Simulation summary

formula  system  functional  remark  result
Pca21-phase ZrO₂ with Ta on 12.5% and vacancies on 3.12% of the cation sites, the vacancies compensating the dopant charge  zero pressure, one Zr₂₇Ta₄O₆₄ SQS  LDA  -  tr(ε^S)/3 (static, relative) 25.8; long-axis (a) static dielectric constant, strain-clamped 22.2; εb at fixed strain (static) 27.8; static dielectric tensor component ε33 at fixed strain, with 3 along the polar axis c 27.4
monoclinic P21/c ZrO₂  on a (001) polar-phase template at +2% epitaxial strain, each phase in its own minimum-energy orientation  r²SCAN  not checked against measurements  tr(ε^S)/3 (static, relative) 20.0; static permittivity normal to the film at fixed strain, with its long axis in the film's plane and its twofold axis in the film's plane 22.6; average high-frequency dielectric constant ε∞ 4.84; minimum principal value of the static relative permittivity tensor at fixed strain 16.8; intermediate principal component of the static permittivity tensor (clamped) 20.4; largest principal static relative permittivity ε^S 22.7
tetragonal (P42/nmc) Hf0.5Zr0.5O2  clamped to the polar phase's (001) plane at -1% biaxial strain, in its own lowest orientation, one quasi-random Hf16Zr16O64 cell  PBEsol  the same calculation in r2SCAN+rVV10 missed its lab check  tr(ε^S)/3 (static, relative) 54.8; ε⊥ at constant strain (4-fold axis in-plane) 78.0; minimum principal value of the static relative permittivity tensor at fixed strain 18.7; intermediate principal component of the static permittivity tensor (clamped) 67.6; largest principal static relative permittivity ε^S 78.0
tetragonal (P42/nmc) HfO₂ co-doped with La on 3.12% and Al on 3.12% of the cation sites, with compensating vacancies on 1.56% of the O sites  zero pressure, one Hf₃₀LaAlO₆₃ SQS  PBEsol  the same calculation in r2SCAN+rVV10 missed its lab check; the tetragonal cell is distorted, and is tetragonal only on average  tr(ε^S)/3 (static, relative) 28.7; minimum principal value of the static relative permittivity tensor at fixed strain 25.3; intermediate principal component of the static permittivity tensor (clamped) 27.0; largest principal static relative permittivity ε^S 33.9